Computed values

Task: estimate the r²SCAN result for a neutral Si-on-Ge antisite in RuNiGeSi [P21] (32-atom cell).
Answer: mean outward shift of the defect site's first shell of neighbours -0.033 Å and largest shift of a host atom 0.077 Å

Task: estimate the PET-OMat-S (machine-learned potential) result for Co1 Ni2 [C2/m].
Answer: formation energy 0.00 eV/atom

Q: What does GGA-PBEsol give for the neutral Cuᵢ defect in Al4 Cu1 Pt1 [R-3m] (24 atoms per supercell, pure elements as reference)?
A: The formation energy is -0.25 eV.

Q: What does GGA-PBE give for a (11-20) slab of ordered Mg₀.₂₅Cd₀.₂₅Zn₀.₅O [P3m1] (5.0 Å thick film)?
A: The ionization potential is 5.69 eV.

Task: estimate the r²SCAN result for a (010) slab of Al1 Nb1 O4 [Pnc2] (6.9 Å thick film).
Answer: ionization potential 7.88 eV

Q: What does WC give for a freestanding sheet of Hf1 Pt3 S3 Se1 Te4?
A: The work function is 4.57 eV.

Q: What does GGA-PBEsol give for the Ge_{Si} defect (12-fold site) in C49 TiSi₂ (5% Ge-doped)?
A: The density of states within about 0.4 eV of the Fermi level is 0.288 states/eV per atom.

Task: estimate the r²SCAN+D3(BJ) result for vanadium substituting for Sn in Ge2 O6 Sn1 [C2/c] (1/4 substitution).
Answer: calculated widest gap near the Fermi level 1.884 eV and calculated gap between filled and empty levels 0.875 eV